Calculated properties

InP (F-43m) with C on 6.25% of the In sites (1.2×10²¹ cm⁻³), periodic array of neutral dopants, at the undoped r2SCAN+rVV10 lattice, site symmetry 3m, no spin-orbit coupling
functional: LAK on r²SCAN geometries
remark: not checked against measurements; another form is close in energy, and other methods may prefer it; the conduction band edge is ill-defined
doping-induced shift of the lowest level of the split conduction band edge (minority spin): -0.526 eV
spectral weight, lowest split CBM level (minority spin): 45 %
dopant-induced shift ΔE of the second-lowest sublevel of the minority-spin conduction-band edge: -0.145 eV
minority-spin spectral weight of the second-lowest level of the split conduction band edge: 23 %
shift on doping of the third-lowest level into which the conduction band edge splits (minority spin): 1.009 eV
spectral weight of the third-lowest level into which the conduction band edge splits (minority spin): 19 %

InGaZnO4 (R3m) with Sb on 11.1% of the In sites (1.4×10²¹ cm⁻³), crystal with Ga and Zn in separate layers, periodic array of neutral dopants, at the undoped r2SCAN lattice, no spin-orbit coupling
functional: r2SCAN meta-GGA
remark: not checked against measurements; the conduction band edge is ill-defined
ΔE_C on doping, lowest sublevel of the split edge: -0.721 eV
spectral weight of the lowest level formed by splitting of the conduction band edge E_c: 59 %
energy of the second-lowest split conduction-band-edge level in the doped crystal relative to the undoped edge: 0.801 eV
spectral weight of the second-lowest level formed by splitting of the conduction band edge E_c: 39 %

crystalline silicon (Fd-3m) doped to 1.5×10²¹ cm⁻³ with substitutional nitrogen (3.12 atomic percent), neutral dopant in a 3m configuration, repeated periodically, cell clamped at the dopant-free r2SCAN lattice, SO coupling ignored
functional: HSE06 on r²SCAN geometries
remark: not checked against measurements; another form is close in energy, and other methods may prefer it
doping-induced shift of the lowest level of the split conduction band edge (minority spin): -0.141 eV
spectral weight, lowest split CBM level (minority spin): 57 %
dopant-induced shift ΔE of the second-lowest sublevel of the minority-spin conduction-band edge: 0.380 eV
minority-spin spectral weight of the second-lowest level of the split conduction band edge: 32 %

diamond (Fd-3m) with N on 0.781% of the C sites (1.4×10²¹ cm⁻³), periodic array of neutral dopants, at the undoped r2SCAN lattice, site symmetry 3m, no spin-orbit coupling
functional: LAK on r²SCAN geometries
remark: not checked against measurements
doping-induced shift of the lowest level of the split conduction band edge (minority spin): -0.351 eV
spectral weight, lowest split CBM level (minority spin): 28 %
dopant-induced shift ΔE of the second-lowest sublevel of the minority-spin conduction-band edge: -0.045 eV
minority-spin spectral weight of the second-lowest level of the split conduction band edge: 49 %
shift on doping of the third-lowest level into which the conduction band edge splits (minority spin): 0.361 eV
spectral weight of the third-lowest level into which the conduction band edge splits (minority spin): 20 %

N-doped Ge (Fd-3m, 8.1×10²⁰ cm⁻³, 1.85 at.% substitutional N), non-SOC calculation, ordered array of neutral impurities, host at its undoped r2SCAN lattice constants, conduction band edge defined at L
functional: r2SCAN meta-GGA
remark: not checked against measurements; its carriers are neither clearly free nor bound; the conduction band edge is ill-defined
ΔE_C on doping, lowest sublevel of the split edge: -0.697 eV
spectral weight of the lowest level formed by splitting of the conduction band edge E_c: 31 %
energy of the second-lowest split conduction-band-edge level in the doped crystal relative to the undoped edge: 0.222 eV
spectral weight of the second-lowest level formed by splitting of the conduction band edge E_c: 65 %

N-doped Si (Fd-3m, 7.7×10²⁰ cm⁻³, 1.56 at.% substitutional N), neutral dopant in a 3m configuration, repeated periodically, cell clamped at the dopant-free r2SCAN lattice, SO coupling ignored
functional: r2SCAN meta-GGA
remark: not checked against measurements; another form is close in energy, and other methods may prefer it
doping-induced shift of the lowest level of the split conduction band edge (minority spin): -0.127 eV
spectral weight, lowest split CBM level (minority spin): 51 %
dopant-induced shift ΔE of the second-lowest sublevel of the minority-spin conduction-band edge: 0.129 eV
minority-spin spectral weight of the second-lowest level of the split conduction band edge: 21 %
shift on doping of the third-lowest level into which the conduction band edge splits (minority spin): 0.316 eV
spectral weight of the third-lowest level into which the conduction band edge splits (minority spin): 23 %

Te-doped Si (Fd-3m, 3.9×10²⁰ cm⁻³, 0.781 at.% substitutional Te), neutral dopants arranged periodically, fixed undoped r2SCAN cell, without spin-orbit interaction
functional: HSE06 on r²SCAN geometries
remark: not checked against measurements
ΔE_C on doping, lowest sublevel of the split edge: -0.141 eV
spectral weight of the lowest level formed by splitting of the conduction band edge E_c: 80 %
energy of the second-lowest split conduction-band-edge level in the doped crystal relative to the undoped edge: 0.300 eV
spectral weight of the second-lowest level formed by splitting of the conduction band edge E_c: 11 %

2H-phase MoSe2 (P63/mmc) with 12.5% substitution of Nb for Mo (dopant density 2.0×10²¹ cm⁻³), periodically doped bulk layered solid, neutral dopants, cell held at the pristine r2SCAN+rVV10 size and shape, no spin-orbit interaction
functional: LAK on r²SCAN+rVV10 geometries
remark: not checked against measurements
doping-induced shift of the lowest level of the split conduction band edge (minority spin): 0.090 eV
spectral weight, lowest split CBM level (minority spin): 82 %
dopant-induced shift ΔE of the second-lowest sublevel of the minority-spin conduction-band edge: 0.200 eV
minority-spin spectral weight of the second-lowest level of the split conduction band edge: 11 %

2H-phase WS2 (P63/mmc) with 6.25% substitution of N for S (dopant density 2.3×10²¹ cm⁻³), periodically doped bulk layered solid, neutral dopants, cell held at the pristine r2SCAN+rVV10 size and shape, no spin-orbit interaction
functional: r²SCAN on r²SCAN+rVV10 geometries
remark: not checked against measurements; its carriers are neither clearly free nor bound
ΔE_C on doping, lowest sublevel of the split edge: 0.074 eV
spectral weight of the lowest level formed by splitting of the conduction band edge E_c: 39 %
energy of the second-lowest split conduction-band-edge level in the doped crystal relative to the undoped edge: 0.211 eV
spectral weight of the second-lowest level formed by splitting of the conduction band edge E_c: 22 %
doping-induced shift of the third-lowest sublevel of the split conduction band edge: 0.290 eV
spectral weight of the third-lowest level into which the conduction band edge splits: 21 %

Si-doped Ge (Fd-3m, 6.8×10²⁰ cm⁻³, 1.56 at.% substitutional Si), non-SOC calculation, ordered array of neutral impurities, host at its undoped r2SCAN lattice constants, conduction band edge defined at L
functional: r2SCAN meta-GGA
remark: not checked against measurements
ΔE_C on doping, lowest sublevel of the split edge: -0.011 eV
spectral weight of the lowest level formed by splitting of the conduction band edge E_c: 76 %
energy of the second-lowest split conduction-band-edge level in the doped crystal relative to the undoped edge: 0.049 eV
spectral weight of the second-lowest level formed by splitting of the conduction band edge E_c: 23 %

2H-WS2 (P63/mmc) with Cl on 2.08% of the S sites (7.7×10²⁰ cm⁻³), bulk layered crystal, periodic array of neutral dopants, at the undoped r2SCAN+rVV10 lattice, no spin-orbit coupling
functional: r²SCAN on r²SCAN+rVV10 geometries
remark: not checked against measurements
ΔE_C on doping, lowest sublevel of the split edge: -0.188 eV
spectral weight of the lowest level formed by splitting of the conduction band edge E_c: 28 %
energy of the second-lowest split conduction-band-edge level in the doped crystal relative to the undoped edge: -0.091 eV
spectral weight of the second-lowest level formed by splitting of the conduction band edge E_c: 14 %
doping-induced shift of the third-lowest sublevel of the split conduction band edge: -0.038 eV
spectral weight of the third-lowest level into which the conduction band edge splits: 27 %

In-site-doped InGaZnO4 (R3m, Sb/(Sb + In) = 6.25 at.%, N_Sb = 7.7×10²⁰ cm⁻³), ordered uncharged dopants in a crystal with separate gallium and zinc layers, r2SCAN-optimized lattice of the undoped material, spin-orbit effects ignored
functional: TASK on r²SCAN geometries
remark: not checked against measurements; the conduction band edge is ill-defined
ΔE_C on doping, lowest sublevel of the split edge: -1.071 eV
spectral weight of the lowest level formed by splitting of the conduction band edge E_c: 30 %
energy of the second-lowest split conduction-band-edge level in the doped crystal relative to the undoped edge: 0.355 eV
spectral weight of the second-lowest level formed by splitting of the conduction band edge E_c: 69 %

3C-SiC (F-43m) containing 3.0×10²¹ cm⁻³ of substitutional Bi_C (6.25% of the C sublattice), neutral dopants arranged periodically, fixed undoped r2SCAN cell, without spin-orbit interaction
functional: TASK on r²SCAN geometries
remark: not checked against measurements
ΔE_C on doping, lowest sublevel of the split edge: -1.506 eV
spectral weight of the lowest level formed by splitting of the conduction band edge E_c: 30 %
energy of the second-lowest split conduction-band-edge level in the doped crystal relative to the undoped edge: 0.252 eV
spectral weight of the second-lowest level formed by splitting of the conduction band edge E_c: 63 %

4H-SiC:Bi (P63mc, [Bi] = 1.0×10²¹ cm⁻³, 2.08% of Si sites), uncharged dopants in a regular array, each on a quasi-cubic site next to 4 carbon atoms, r2SCAN lattice as before doping, 3m symmetry at the dopant, SOC ignored
functional: TASK on r²SCAN geometries
remark: not checked against measurements; another form is close in energy, and other methods may prefer it
shift ΔE of the lowest CBM-derived majority-spin level upon doping: -0.682 eV
spectral weight of the lowest majority-spin level of the split conduction band minimum: 11 %
dopant-induced energy shift of the second-lowest level arising from conduction-band-edge splitting in the majority-spin channel: -0.065 eV
spectral weight of the second-lowest level into which the conduction band edge splits (majority spin): 65 %
shift on doping of the third-lowest level into which the conduction band edge splits (majority spin): 0.088 eV
spectral weight of the third-lowest level into which the conduction band edge splits (majority spin): 19 %

F-43m 3C-SiC with 0.926% N occupancy of the Si site (4.5×10²⁰ cm⁻³), neutral dopant in a 3m configuration, repeated periodically, cell clamped at the dopant-free r2SCAN lattice, SO coupling ignored
functional: TASK on r²SCAN geometries
remark: not checked against measurements
doping-induced shift of the lowest level of the split conduction band edge (minority spin): -0.044 eV
spectral weight, lowest split CBM level (minority spin): 28 %
dopant-induced shift ΔE of the second-lowest sublevel of the minority-spin conduction-band edge: 0.043 eV
minority-spin spectral weight of the second-lowest level of the split conduction band edge: 66 %

4H-SiC:Sn (P63mc, [Sn] = 1.0×10²¹ cm⁻³, 2.08% of C sites), neutral dopant in a periodic supercell, hexagonal site with 4 Si neighbors, undoped r2SCAN lattice parameters, 3m site symmetry, without SOC
functional: TASK on r²SCAN geometries
remark: not checked against measurements; another form is close in energy, and other methods may prefer it
ΔE_C on doping, lowest sublevel of the split edge: -0.286 eV
spectral weight of the lowest level formed by splitting of the conduction band edge E_c: 27 %
energy of the second-lowest split conduction-band-edge level in the doped crystal relative to the undoped edge: 0.050 eV
spectral weight of the second-lowest level formed by splitting of the conduction band edge E_c: 68 %

rhombohedral InGaZnO4 (R3m) with W substituting for 11.1% of the In (1.4×10²¹ dopants per cm³), gallium and zinc occupying different crystal layers, neutral dopant superlattice, r2SCAN cell parameters of the undoped host, site symmetry m (C_s), SOC excluded
functional: TASK on r²SCAN geometries
remark: not checked against measurements; dopant states pin the Fermi level, so the carrier count is an estimate
shift ΔE of the lowest CBM-derived majority-spin level upon doping: -0.064 eV
spectral weight of the lowest majority-spin level of the split conduction band minimum: 72 %
dopant-induced energy shift of the second-lowest level arising from conduction-band-edge splitting in the majority-spin channel: 0.317 eV
spectral weight of the second-lowest level into which the conduction band edge splits (majority spin): 26 %

P42/mnm phase of SnO2 containing 1.1×10²¹ arsenic atoms per cm³ in place of 4.17% of its tin atoms, neutral dopants arranged periodically, fixed undoped r2SCAN cell, without spin-orbit interaction
functional: r2SCAN meta-GGA
remark: not checked against measurements
ΔE_C on doping, lowest sublevel of the split edge: -0.329 eV
spectral weight of the lowest level formed by splitting of the conduction band edge E_c: 90 %
energy of the second-lowest split conduction-band-edge level in the doped crystal relative to the undoped edge: 2.017 eV
spectral weight of the second-lowest level formed by splitting of the conduction band edge E_c: 8 %

4H-SiC:B (P63mc, [B] = 1.0×10²¹ cm⁻³, 2.08% of Si sites), neutral dopant in a periodic supercell, hexagonal site with 4 C neighbors, undoped r2SCAN lattice parameters, 3m site symmetry, without SOC
functional: HSE06 on r²SCAN geometries
remark: not checked against measurements; another form is close in energy, and other methods may prefer it
ΔE_C on doping, lowest sublevel of the split edge: 0.078 eV
spectral weight of the lowest level formed by splitting of the conduction band edge E_c: 91 %
energy of the second-lowest split conduction-band-edge level in the doped crystal relative to the undoped edge: 0.240 eV
spectral weight of the second-lowest level formed by splitting of the conduction band edge E_c: 8 %

4H-SiC (P63mc) with P on 6.25% of the C sites (3.0×10²¹ cm⁻³), periodic array of neutral dopants, site beside 4 Si (hexagonal), at the undoped r2SCAN lattice, site symmetry 3m, no spin-orbit coupling
functional: r2SCAN meta-GGA
remark: not checked against measurements; another form is close in energy, and other methods may prefer it; its carriers are neither clearly free nor bound; the conduction band edge is ill-defined
ΔE_C on doping, lowest sublevel of the split edge: -1.326 eV
spectral weight of the lowest level formed by splitting of the conduction band edge E_c: 17 %
energy of the second-lowest split conduction-band-edge level in the doped crystal relative to the undoped edge: -0.150 eV
spectral weight of the second-lowest level formed by splitting of the conduction band edge E_c: 14 %
doping-induced shift of the third-lowest sublevel of the split conduction band edge: -0.057 eV
spectral weight of the third-lowest level into which the conduction band edge splits: 48 %

2H-WS2 (P63/mmc) with Cl on 1.56% of the S sites (5.7×10²⁰ cm⁻³), bulk layered crystal, periodic array of neutral dopants, at the undoped r2SCAN+rVV10 lattice, no spin-orbit coupling
functional: LAK on r²SCAN+rVV10 geometries
remark: not checked against measurements; its carriers are neither clearly free nor bound; the conduction band edge is ill-defined
shift ΔE of the lowest CBM-derived majority-spin level upon doping: -0.218 eV
spectral weight of the lowest majority-spin level of the split conduction band minimum: 20 %
dopant-induced energy shift of the second-lowest level arising from conduction-band-edge splitting in the majority-spin channel: -0.094 eV
spectral weight of the second-lowest level into which the conduction band edge splits (majority spin): 34 %
shift on doping of the third-lowest level into which the conduction band edge splits (majority spin): -0.053 eV
spectral weight of the third-lowest level into which the conduction band edge splits (majority spin): 22 %

3C-SiC (F-43m) containing 1.5×10²¹ cm⁻³ of substitutional Te_C (3.12% of the C sublattice), neutral dopants arranged periodically, fixed undoped r2SCAN cell, without spin-orbit interaction
functional: HSE06 on r²SCAN geometries
remark: not checked against measurements
ΔE_C on doping, lowest sublevel of the split edge: -0.911 eV
spectral weight of the lowest level formed by splitting of the conduction band edge E_c: 32 %
energy of the second-lowest split conduction-band-edge level in the doped crystal relative to the undoped edge: 0.027 eV
spectral weight of the second-lowest level formed by splitting of the conduction band edge E_c: 66 %

Al-doped Ge (Fd-3m, 2.0×10²⁰ cm⁻³, 0.463 at.% substitutional Al), non-SOC calculation, ordered array of neutral impurities, host at its undoped r2SCAN lattice constants, conduction band edge defined at L
functional: LAK on r²SCAN geometries
remark: not checked against measurements
ΔE_C on doping, lowest sublevel of the split edge: 0.011 eV
spectral weight of the lowest level formed by splitting of the conduction band edge E_c: 75 %
energy of the second-lowest split conduction-band-edge level in the doped crystal relative to the undoped edge: 0.052 eV
spectral weight of the second-lowest level formed by splitting of the conduction band edge E_c: 24 %

InP:Sn (F-43m, N_Sn = 3.1×10²⁰ cm⁻³, 1.56% of In sites), periodically arranged neutral impurities, cell dimensions from r2SCAN+rVV10 for the undoped crystal, no spin-orbit interaction
functional: LAK on r²SCAN geometries
remark: not checked against measurements
ΔE_C on doping, lowest sublevel of the split edge: -0.078 eV
spectral weight of the lowest level formed by splitting of the conduction band edge E_c: 90 %
energy of the second-lowest split conduction-band-edge level in the doped crystal relative to the undoped edge: 0.372 eV
spectral weight of the second-lowest level formed by splitting of the conduction band edge E_c: 8 %